DFT results

ωB97X-D3(BJ) gives the transition state of the gas-phase protolysis MoI4 + HCOOH → Mo(HCOO)I3 + HI (triplet path) a length of the breaking Mo–I bond of 2.86 Å, a Mayer bond order (MBO) of the Mo–I bond being broken of 0.56, a length of the breaking H–O bond of 1.75 Å, a Mayer bond order (MBO) of the H–O bond being broken of 0.08, a forming Mo–O bond length of 1.94 Å and a Mayer bond order of the developing molybdenum–oxygen bond of 0.69.
ωB97X-D3(BJ) gives the product complex of the gas-phase ligand exchange MoH(O)2I + SiH4 → MoH2(O)2 + SiH3I (singlet) a Mo-I bond length (bond that breaks during the reaction) of 2.85 Å, a Mo-I Mayer bond order (bond broken by the reaction) of 0.57, a Si-H bond length (bond that breaks during the reaction) of 2.74 Å, a Si-H Mayer bond order (bond broken by the reaction) of 0.02, a Mo–H distance (bond formed in the reaction) of 1.71 Å and a bond order (Mayer) of the Mo–H bond formed on going from reactants to products of 0.89.